Computed values

At the GGA-PBE level, Ti3PtSi4 in P21/m (uniaxial strain ε = -1.2% along [100]) shows a mean density of states in a window of roughly ±0.4 eV centred on EF of 0.519 states/eV per atom, a total energy per atom referenced to zero strain of 0.524 meV/atom and a longitudinal stress in uniaxial tension (+) or compression (−) of -0.968 GPa.
At the GGA-PBEsol level, MnFeNi6 in P4/mmm (-2.25% biaxial strain in the (110) plane, other dimensions held) shows a mean density of states in a window of roughly ±0.4 eV centred on EF of 0.906 states/eV per atom, a spin polarization near EF of -14.29 %, a maximum site-projected spin moment of 3.031 μB, a total energy per atom referenced to zero strain of 18.71 meV/atom and an average in-plane stress (tensile positive) of -12.80 GPa.
At the rVV10 level, Ta2Mo2SeTe7 in Pm (biaxially strained by +2.25% in the (001) plane) shows a mean density of states in a window of roughly ±0.4 eV centred on EF of 0.505 states/eV per atom, a total energy per atom referenced to zero strain of 10.66 meV/atom and an average in-plane stress (tensile positive) of 2.832 GPa.
At the GGA-PBEsol level, Chevrel-phase BaMo6S8 ((0001) plane strained biaxially by -1.5%, remaining dimensions unchanged) shows a mean density of states in a window of roughly ±0.4 eV centred on EF of 0.518 states/eV per atom, a total energy per atom referenced to zero strain of 3.985 meV/atom and an average in-plane stress (tensile positive) of -2.518 GPa.
According to LDA, Ti8Si5Ge3 in Cm (at 8 GPa) has a mean density of states in a window of roughly ±0.4 eV centred on EF of 0.561 states/eV per atom.
At the GGA-PBEsol level, AgCuAs2S2 in Pmn21 (uniaxially strained by -1.5% along [100], zero transverse strain) shows a mean density of states in a window of roughly ±0.4 eV centred on EF of 0.088 states/eV per atom, a total energy per atom referenced to zero strain of 1.421 meV/atom and a longitudinal stress in uniaxial tension (+) or compression (−) of -1.382 GPa.
According to r²SCAN+rVV10, Mo2ZrVSe8 in P-3m1 has a mean density of states in a window of roughly ±0.4 eV centred on EF of 0.495 states/eV per atom, a spin polarization near EF of 27.92 % and a maximum site-projected spin moment of 1.424 μB.
According to r²SCAN+D3(BJ), Zn6Sb3BrCl2 in P31m has a mean density of states in a window of roughly ±0.4 eV centred on EF of 0.135 states/eV per atom.